| crystal | space group | system | method | remark | ΔH relative to Fddd [meV per atom] |
|---|---|---|---|---|---|
| CoIn2 | P6222 | P = 7.5 GPa | BLYP | doubtful: it includes the strain energy of another functional's geometry | 7.910 |